DFT results

Calculations on the reaction SiCl2(g) → SiCl2* (addition to dangling bonds; the Si atom bridges the two sites) at the two atoms of one dimer (bare Si and bare Si) on 2×1-reconstructed Si(001), otherwise H-terminated (2.36 nm² cell) with r2SCAN+rVV10 yield a change in activation energy on including ZPE, with the adsorbed state as the initial state of -0.01 eV, a ΔZPE of the transition state relative to the separated reactants of 0.03 eV and a ZPE(product) − ZPE(separated reactants) of 0.07 eV.
Calculations on the reaction O-Hf(NEtMe)3* + H2O2 → O-Hf(NEtMe)2(OOH)* + HNEtMe (co-reactant's ligand exchange; following O-H* + Hf(NEtMe)4 → O-Hf(NEtMe)3* + HNEtMe; the grafted Hf is bonded to one O and one OH of the surface) on α-cristobalite SiO2(101) surface with a single-silanol density of 4.9 nm⁻² (1.63 nm² cell) with r2SCAN+rVV10 yield a change in activation energy on including ZPE, with the adsorbed state as the initial state of -0.08 eV, a ΔZPE of the transition state relative to the separated reactants of -0.05 eV, a zero-point energy correction to the adsorption energy before reaction of 0.03 eV and a zero-point vibrational energy (ZPVE) correction to the reaction energy between separated reactants and separated products of 0.08 eV.
With r2SCAN+rVV10, we obtain for the reaction PH3(g) → PH2* + H* (dissociative adsorption) at the two atoms of one dimer (bare Ge and bare Ge) on clean Si(001) 2×1 (2.36 nm² cell) (remark: the adsorbed state is at another site) a change in activation energy on including ZPE, with the adsorbed state as the initial state of -0.11 eV and a zero-point energy correction to the adsorption energy before reaction of 0.09 eV.